{"compound": "2H-barium nickelate", "space_group": "P63/mmc", "system": "substitutional selenium on the nickel site, 1 out of 6", "method": "LDA", "theoretical max. energy gap near EF [eV]": 0.443, "theoretical energy gap between occupied and unoccupied states [eV]": 0.443}
{"compound": "ZnCd3Te4", "space_group": "P-43m", "method": "vdW-DF-C09", "remark": "doubtful: it includes the strain energy of another functional's geometry", "formation energy per atom [eV atom⁻¹]": -0.22}
{"compound": "KBPO4F", "space_group": "Cc", "system": "neutral fluorine monovacancy, 48-atom host supercell", "method": "HSE06", "avg. 1NN radial relaxation around the defect (+ outward, − inward) [Å]": -0.016, "largest atomic shift in the host crystal [Å]": 0.090}
{"compound": "Pt2Co5Cu", "space_group": "Cmmm", "method": "PBEsol", "PtCu3–PtCo3 mixing energy (I4/mmm endmembers as reference) [meV atom⁻¹]": 53.26, "isotropic Poisson ratio (VRH)": 0.308, "polycrystalline longitudinal sound velocity [km s⁻¹]": 5.322, "vt (polycrystal) [km s⁻¹]": 2.805, "Debye characteristic temperature from elastic data [K]": 409.7}
{"compound": "Zn2InAsN4", "space_group": "Pmn21", "method": "PET-MAD-S 1.6 (machine-learned potential)", "formation energy per atom [eV atom⁻¹]": -0.16}
{"compound": "Mg2AuGaSe4 (100) surface", "space_group": "I-42m", "system": "5.9-Å-thick slab", "method": "HSE06", "theoretical lowest direct bandgap [eV]": 2.591}
{"compound": "CoPd2", "space_group": "C2/m", "method": "PBEsol", "N(E) within ~0.2 eV of EF [states/eV per atom]": 0.953, "degree of spin polarisation around EF [%]": -71.04, "Voigt–Reuss–Hill shear modulus [GPa]": 70.95, "isotropic Young's modulus in the Voigt–Reuss–Hill (VRH) scheme [GPa]": 190.9, "maximum local spin moment [μ_B]": 2.030, "isotropic Poisson ratio (VRH)": 0.345}
{"compound": "Sc3TiN4", "space_group": "Cmmm", "system": "substitutional carbon on the nitrogen site (next to 5 Sc and 1 Ti), 1 out of 16", "method": "OFR2", "N(E) within ~0.4 eV of EF [states/eV per atom]": 0.164}
{"compound": "Hf4Ni4Si5Ge3", "space_group": "Cm", "method": "PET-OMat-S (machine-learned potential)", "vt (polycrystal) [km s⁻¹]": 2.193, "Debye characteristic temperature from elastic data [K]": 298.0}
{"compound": "willemite-type zinc germanate", "system": "substitutional bismuth on the germanium site, 1 out of 6", "method": "OFR2", "net μ_spin per cell [μ_B]": 1, "maximum local spin moment [μ_B]": 0.258}
{"compound": "Mg8YZn4", "space_group": "C2/m", "system": "neutral magnesium monovacancy (site 2 of 4), 52 atoms per supercell, pure elements as reference", "method": "PBEsol", "remark": "doubtful", "defect formation energy [eV]": 1.14}
{"compound": "Rh2PdSi2", "space_group": "P4/mbm", "method": "PBEsol", "N(E) within ~0.4 eV of EF [states/eV per atom]": 0.379}
{"compound": "YTi2Ga2", "space_group": "I4/mmm", "method": "PBEsol", "bulk modulus B [GPa]": 95}
{"compound": "RuB (ruthenium monoboride)", "space_group": "I41md", "system": "(110)-oriented surface, 7.0-Å-thick slab", "method": "optPBE-vdW", "WF [eV]": 4.54}
{"compound": "Ti4Co3", "space_group": "R-3", "method": "r2SCAN", "cell parameter a [Å]": 11.30, "c-axis lattice parameter [Å]": 5.238}
{"compound": "CrTiHfN3 (11-20) surface", "space_group": "P3m1", "system": "6.1-Å-thick slab", "method": "PBEsol", "remark": "not the ground state", "specific surface energy [J m⁻²]": 2.71}
{"compound": "Sc6RuTe2", "space_group": "P-62m", "method": "PBEsol+DMFT", "long-time d-shell moment in the paramagnet (maximum over sites) [μ_B]": 0.042, "maximum equal-time d-shell moment [μ_B]": 1.479, "quasiparticle mass enhancement 1/Z": 1.012}
{"compound": "Sn4S5 (001) surface", "space_group": "I4/m", "system": "5.5-Å-thick slab", "method": "LDA", "WF [eV]": 4.83}
{"compound": "Y2NiN2", "space_group": "I4/mmm", "method": "PBEsol", "bulk modulus B [GPa]": 155}
{"compound": "MnPd2Ga", "space_group": "I4/mmm", "system": "(100) surface, 5.9 Å film", "method": "PBEsol", "total magnetic moment per atom [μ_B/atom]": 1.08}
{"compound": "Cd2Zn4S3Se3", "space_group": "P3m1", "system": "substitutional tellurium on the sulfur site (site 1 of 3), 1 out of 12", "method": "AM05", "remark": "doubtful: it includes the strain energy of another functional's geometry", "substitution energy [eV]": 0.71}
{"compound": "Ru3Sn7", "space_group": "Im-3m", "system": "substitutional copper on the tin site (7-fold site), 1 out of 28", "method": "optB88-vdW", "remark": "doubtful: it includes the strain energy of another functional's geometry", "substitution energy [eV]": 1.77}
{"compound": "Ta4Nb2C5", "space_group": "C2/m", "system": "(110) surface, 13.5 Å film", "method": "r2SCAN+SOC", "N(E) within ~0.2 eV of EF [states/eV per atom]": 0.397}
{"compound": "URuSi", "space_group": "Pnma", "system": "substitutional lutetium on the uranium site, 1 out of 8", "method": "N12", "remark": "doubtful: it includes the strain energy of another functional's geometry", "substitution energy [eV]": -0.79}